Within r2SCAN, harmonic, LaLiSb in F-43m, no. 216 is found to have a r2SCAN frequency of the lowest optical mode at Γ (negative values denote imaginary frequencies) of 134 cm⁻¹, a highest q = 0 phonon frequency from the analytic part of the r2SCAN dynamical matrix of 342 cm⁻¹, an ω_min at cell-doubling q-points (r2SCAN, negative if imaginary) of 53 cm⁻¹, a softest unstable phonon frequency calculated with the r2SCAN functional (negative, or 0 if there is none) of 0 cm⁻¹, an upper limit of the r2SCAN phonon spectrum of 361 cm⁻¹ and an average phonon frequency (r2SCAN) of 174 cm⁻¹.
Within r2SCAN, harmonic, Rh2BeSi in Fm-3m is found to have a r2SCAN frequency of the lowest optical mode at Γ (negative values denote imaginary frequencies) of 212 cm⁻¹, a highest q = 0 phonon frequency from the analytic part of the r2SCAN dynamical matrix of 365 cm⁻¹, an ω_min at cell-doubling q-points (r2SCAN, negative if imaginary) of 108 cm⁻¹, a softest unstable phonon frequency calculated with the r2SCAN functional (negative, or 0 if there is none) of 0 cm⁻¹, an upper limit of the r2SCAN phonon spectrum of 467 cm⁻¹ and an average phonon frequency (r2SCAN) of 257 cm⁻¹.
Within r2SCAN, harmonic, Al4ErLa in P6/mmm, no. 191 is found to have a r2SCAN frequency of the lowest optical mode at Γ (negative values denote imaginary frequencies) of 107 cm⁻¹, a highest q = 0 phonon frequency from the analytic part of the r2SCAN dynamical matrix of 355 cm⁻¹, an ω_min at cell-doubling q-points (r2SCAN, negative if imaginary) of 46 cm⁻¹, a softest unstable phonon frequency calculated with the r2SCAN functional (negative, or 0 if there is none) of 0 cm⁻¹, an upper limit of the r2SCAN phonon spectrum of 357 cm⁻¹ and an average phonon frequency (r2SCAN) of 192 cm⁻¹.
OSc3Zn in Pm-3m, no. 221 was studied in r2SCAN, harmonic, where its r2SCAN frequency of the lowest optical mode at Γ (negative values denote imaginary frequencies) equals 144 cm⁻¹, its highest q = 0 phonon frequency from the analytic part of the r2SCAN dynamical matrix equals 506 cm⁻¹, its ω_min at cell-doubling q-points (r2SCAN, negative if imaginary) equals 32 cm⁻¹, its softest unstable phonon frequency calculated with the r2SCAN functional (negative, or 0 if there is none) equals 0 cm⁻¹, its upper limit of the r2SCAN phonon spectrum equals 506 cm⁻¹ and its average phonon frequency (r2SCAN) equals 242 cm⁻¹.
AcBaGaO4 in I4mm, no. 107 was studied in r2SCAN, harmonic, where its r2SCAN frequency of the lowest optical mode at Γ (negative values denote imaginary frequencies) equals 88 cm⁻¹, its highest q = 0 phonon frequency from the analytic part of the r2SCAN dynamical matrix equals 547 cm⁻¹, its ω_min at cell-doubling q-points (r2SCAN, negative if imaginary) equals 54 cm⁻¹, its softest unstable phonon frequency calculated with the r2SCAN functional (negative, or 0 if there is none) equals 0 cm⁻¹, its upper limit of the r2SCAN phonon spectrum equals 660 cm⁻¹ and its average phonon frequency (r2SCAN) equals 266 cm⁻¹.
BaPd2Si in Pmmn, no. 59 was studied in r2SCAN, harmonic, where its r2SCAN frequency of the lowest optical mode at Γ (negative values denote imaginary frequencies) equals 49 cm⁻¹, its highest q = 0 phonon frequency from the analytic part of the r2SCAN dynamical matrix equals 300 cm⁻¹, its ω_min at cell-doubling q-points (r2SCAN, negative if imaginary) equals 7 cm⁻¹, its softest unstable phonon frequency calculated with the r2SCAN functional (negative, or 0 if there is none) equals 0 cm⁻¹, its upper limit of the r2SCAN phonon spectrum equals 309 cm⁻¹ and its average phonon frequency (r2SCAN) equals 145 cm⁻¹.
Within r2SCAN+rVV10, harmonic, Cl6ErNa3 in Fddd, no. 70 is found to have a r2SCAN frequency of the lowest optical mode at Γ (negative values denote imaginary frequencies) of 34 cm⁻¹, a highest q = 0 phonon frequency from the analytic part of the r2SCAN dynamical matrix of 267 cm⁻¹, an ω_min at cell-doubling q-points (r2SCAN, negative if imaginary) of 21 cm⁻¹, a softest unstable phonon frequency calculated with the r2SCAN functional (negative, or 0 if there is none) of 0 cm⁻¹, an upper limit of the r2SCAN phonon spectrum of 284 cm⁻¹ and an average phonon frequency (r2SCAN) of 153 cm⁻¹.